Simulation summary

DFT-HSE06 gives Cu2Al3 (P-3m1) (+1.6% biaxial strain in the (10-10) plane) a calculated band gap of 0.00 eV.
SevenNet-l3i5 (machine-learned potential) predicts that Sc4Ta2O11 (P-1) has a bulk modulus of 167 GPa.
DD-PBE0 predicts that Ca3HfTiO7 (I4mm) (at 12 GPa) has a calculated band gap of 3.73 eV.
DFT-PBEsol predicts that Cu4Ag3Sn3 (P3m1) (-3% (0001) biaxial strain) has a volume of 17.9 Å³/atom.
v2-sregTM gives VSn3Se8 (P-3m1) a density of states within about 0.4 eV of the Fermi level of 0.519 states/eV per atom, a spin polarisation near the Fermi level of 41.69 % and a largest spin moment on one atom of 1.335 μB.
r2SCAN+rVV10+SOC predicts that C9Fe3O9Te2 (P-1) (remark: doubtful) has a hole mass (harmonic mean over directions) of 4.678 m_e.
DFT-HSE06 gives CsKTi2O12I2 (C2) a calculated band gap of 3.80 eV.
DFT-HSE06 gives Sr2FeZnO6 (Fm-3m) (P = 9 GPa) a calculated band gap of 0.00 eV.
MACE-MPA-0+D3(BJ) (machine-learned potential) predicts that MgHg3S4 (R3m) (+2.4% biaxial strain in the (0001) plane) has a volume of 25.8 Å³/atom.
vdW-DF2 predicts that Cr2ZrS4 (C2/m) (opposite spins on successive (010) layers) (remark: doubtful: it includes the strain energy of another functional's geometry) has an energy relative to the ferromagnetic start of 24.93 meV per Cr atom.
DFT-HSE06 gives chromium selenide bromide (C2/m) (120° spiral spin structure) a calculated band gap of 1.98 eV.
DFT-r2SCAN predicts that Ta2Co2AlAs (I-42d) has an energy of formation of -0.46 eV/atom.